First-principles data

We ran LAK on r2SCAN geometries on an O atom (bonded to 1 In, 1 Ga and 1 Zn; 3.18 Å from the defect) at an O vacancy holding one H (charge +1; as H on metal; the missing O was bonded to 2 Ga and 1 Zn; nearest metals Ga at 1.8 Å, Ga at 2.1 Å, Zn at 2.7 Å, In at 3.6 Å and In at 3.9 Å) in amorphous InGaZnO4 of low density (5.24 g/cm³) (remark: such values missed their lab check; a learned potential made the glass) and found that its C_Q(¹⁷O) is 4.83 MHz.

When the band of the symmetric Si-C stretch of CH3 bonded to Si (mixed with the wag of NH2 bonded to Al; one mode per cell) at the reacting site after the step N-H* + SiMe3(NMe2) → N-SiMe3* + HNMe2 on (10-10) surface of AlN with one NH2 group bonded to each outermost aluminum and one hydrogen atom to each outermost nitrogen (cell covering 0.9 square nanometres) is calculated with DFT-PBEsol (remark: not checked against measurements; the product may have lower forms; less sure, as it couples to atoms that were held; rough, from few k-points), the IR intensity per cell summed over both in-plane directions is 110 km/mol.

We ran HISS on an Os substitutional on Zr (Os_Zr) in monoclinic ZrO2 (spin-polarized, total moment 2 μB at charge state +2 and 3 μB at charge state +1) (remark: a lower electronic state was found; the carrier changes its orbital on the way; from an extrapolated curve; such barriers missed their lab check, and real ones can be far lower) and found that its height of the crossing point above the initial-state minimum in the configuration coordinate diagram, electron capture at q = +2 is 1.81 eV.

We ran optB86b-vdW on r2SCAN geometries on iridium impurity atoms dissolved in Al3Sc (Pm-3m, cubic) (chemical potentials bounded by the elemental phases or spontaneous vacancy formation, competing compounds not considered) (remark: the same calculation in r2SCAN missed its lab check) and found that its equilibrium activation energy Q for diffusion via Al vacancies in the Al-rich limit, measured from its lowest-energy site is 3.35 eV and its Sc-rich equilibrium activation enthalpy of diffusion via V_Al, with its most stable site as the zero of energy is 2.71 eV.

When the gas-phase dissociative electron attachment e⁻ + AlCl2(SH) → AlCl2⁻ + SH is calculated with PBE0-D3(BJ)//ωB97X-D3(BJ) (remark: not checked against measurements), the thermochemical threshold at 0 K is 1.65 eV.

We ran HSE06-D3//r2SCAN+rVV10 on hydroxylated β-Ga2O3(010) (5.8 terminal + 5.8 bridging OH per nm²) with adsorbed CO (molecularly adsorbed at 0.73 per nm²) (remark: not checked against measurements) and found that its adsorption energy (negative if bound) is -0.26 eV.

When a vacancy of C in rock-salt TiC (Fm-3m) is calculated with DFT-PBEsol (remark: not checked against measurements), the one third of the trace of the isotropic elastic dipole tensor, Tr(P)/3 (positive if the defect expands the lattice) is 1.0 eV.

We ran PBE0-D3(BJ) on gaseous Ni(CH2CHCH2)Cp and found that its shortest bond length from the central Ni to a ligand C atom is 1.918 Å, its maximum Ni-C bond length (center to ligand) is 2.162 Å, its IAO charge on the central Ni is 0.88 e and its net Bader charge on the Ni center is 0.58 e.